a-InGaZnO4 at a low density of 5.24 g/cm³, O vacancy (charge +2)
functional: r2SCAN meta-GGA
remark: not checked against measurements; a learned potential made the glass; without the cell's charged background, about 0.2 eV higher per unit of positive charge; with the core hole its sign may differ; some sites aren't minima in HSE06; most sites include a lasting rearrangement of the glass
initial-state O 1s binding-energy shift (averaged over the O within 4 Å of the defect, relative to the same atoms without it, mean over 35 sites): 0.20 eV
initial-state O 1s binding-energy shift (averaged over the O within 4 Å of the defect, relative to the same atoms without it, lowest of 35 sites): -0.33 eV
initial-state O 1s binding-energy shift (averaged over the O within 4 Å of the defect, relative to the same atoms without it, highest of 35 sites): 0.58 eV

amorphous gallium zinc oxide with an atomic Ga:Zn ratio of 2:1, O atom (bonded to 2 Ga and 2 Zn; 2.92 Å from the defect) at an O vacancy (charge +2; the missing O was bonded to 2 Ga and 1 Zn; nearest metals Zn at 2.2 Å, Ga at 2.9 Å, Ga at 3.4 Å, Ga at 3.4 Å and Zn at 3.4 Å)
functional: r2SCAN meta-GGA
remark: not checked against measurements; a learned potential made the glass; includes a lasting rearrangement of the glass; without the cell's charged background, about 0.2 eV higher per unit of positive charge; with the core hole its sign may differ
initial-state O 1s binding-energy shift (relative to its element's mean in the defect-free film): 1.27 eV
initial-state O 1s binding-energy shift (relative to the same atom without the defect): 0.25 eV